{"compound": "α-V2O5 (100)", "system": "d_slab = 3.5 Å", "method": "r²SCAN", "VBM depth below vacuum [eV]": 8.0}
{"compound": "cubic Rb3Bi (110)", "system": "d_slab = 12.6 Å", "method": "PBEsol", "VBM depth below vacuum [eV]": 2.5}
{"compound": "inverse perovskite Ba3GeO (100)", "space_group": "Pnma", "system": "d_slab = 7.5 Å", "method": "SOGGA", "VBM depth below vacuum [eV]": 1.8}
{"compound": "Ag2ZnGeS4", "space_group": "Pmn21", "system": "(110) surface, 10.2 Å film", "method": "HSE06", "VBM depth below vacuum [eV]": 6.2}
{"compound": "Be2SeTe", "space_group": "I-42d", "system": "(110) surface, 5.7 Å film", "method": "PBEsol", "VBM depth below vacuum [eV]": 5.7}
{"compound": "orthorhombic Hg3SSe2 (100)", "space_group": "Cmc21", "system": "d_slab = 12.8 Å", "method": "r²SCAN", "VBM depth below vacuum [eV]": 5.7}
{"compound": "rhombohedral HfZr3S8", "space_group": "R-3m", "system": "2D form, number of layers: 2", "method": "HSE06+D3", "VBM depth below vacuum [eV]": 7.0}
{"compound": "hexagonal YTlSSe (11-20)", "space_group": "P63mc", "system": "d_slab = 6.0 Å", "method": "TM", "VBM depth below vacuum [eV]": 4.3}